Simulation summary

Crystal & Symmetry & System & Method & Remark & Result \\
\hline
Ir$_{4}$Rh$_{5}$ & I4/mmm & - & MS1 & - & DOS near E$_{F}$ (about ±0.2 eV) 0.961 states/eV per atom \\
SnSb$_{2}$Te$_{4}$ & R-3m & yttrium substitutional on antimony, 12.5% Y substitution & r2SCAN+rVV10 & - & computed widest DOS gap near the Fermi level E$_{F}$ 0.721 eV; computed gap between the highest occupied and lowest unoccupied levels 0.721 eV \\
hafnon (HfSiO$_{4}$) & - & (110) surface plane, t$_{film}$ = 4.6 Å & r2SCAN & - & electron affinity (EA) 3.6 eV \\
Au$_{2}$AsPO$_{8}$ & P-4 & - & HSE06 & - & volume per atom 13 Å3/atom \\
Sr$_{5}$N$_{2}$S$_{2}$(110) surface & C2/m & t$_{film}$ = 13.4 Å & optB88-vdW & doubtful: it includes the strain energy of another functional's geometry & γ$_{surf}$ 0.8 J/m2 \\
Pb$_{4}$SnSe$_{5}$ & C2/m & neutral vacancy on the selenium sublattice (site 2 of 3), supercell of 30 atoms & PBEsol & - & computed gap between the highest occupied and lowest unoccupied levels 0.033 eV \\
LaRuGe$_{3}$ & I4mm & arsenic substitutional on germanium (5-fold site), 1/15 substitution & rev-vdW-DF2 & - & DOS near E$_{F}$ (about ±0.4 eV) 0.385 states/eV per atom \\
Cu$_{4}$Zn$_{2}$SiGeSe$_{8}$ & Amm2 & - & PBEsol & - & average distance d$_{avg}$ from Si to the 4 nearest atoms 2.327 angstrom \\
Mg$_{2}$Cd$_{4}$SeS$_{4}$Te & Cm & - & HSE06 & - & D$_{calc}$ 4.314 g/cm³; ⟨d$_{NN}$⟩ 2.537 angstrom; lattice constant a 21.92 angstrom; cell length b 4.232 angstrom; unit-cell edge length c 7.334 angstrom; β (conventional cell) 109.5 ° \\
Hf2CrIn & P4/mmm & - & PET-OMat-S (machine-learned potential) & without LO-TO splitting & highest Γ-point phonon frequency 197 cm-1 \\
Ag3CuAl3 & I4mm & (110) surface, 4.2 Å film & r2SCAN+rVV10 & - & computed electronic band gap 0.0 eV \\
ZrPtZnIn & F-43m & - & HSE06 & - & DOS near E$_{F}$ (about ±0.2 eV) 0.330 states/eV per atom; ⟨v$_{F}$⟩ 6.829 10⁵ m/s \\